First-principles data

trigonal Ga₇InS₃Se₅ (P3m1, trigonal), biaxial ε∥ = -4.5%, (0001) plane by rev-vdW-DF2 -> atomic volume 23 Å³/atom
Mg6GeO8 (Fm-3m), +1.6% biaxial strain in the (001) plane by r2SCAN meta-GGA -> atomic volume 10 Å³/atom
EuRe4Ge2 (Pnnm) by PBE+U -> atomic volume 18 Å³/atom
tetragonal F₂Xe (I4/mmm, tetragonal), at 8 GPa by HSE06+D3 -> atomic volume 17 Å³/atom
orthorhombic As₃Br₂NaO₄ (Amm2, orthorhombic) by DFT (PBEsol) -> atomic volume 16 Å³/atom
monoclinic AgNiPt₂Si₄ (Pm, monoclinic) by r2SCAN meta-GGA -> atomic volume 15 Å³/atom
orthorhombic Hf₂SiZn₃ (Fmmm, orthorhombic) by HSE06 hybrid DFT -> atomic volume 16 Å³/atom
orthorhombic O₈RuSr₄Ti (Cmmm, orthorhombic) by DFT (PBEsol) -> atomic volume 13 Å³/atom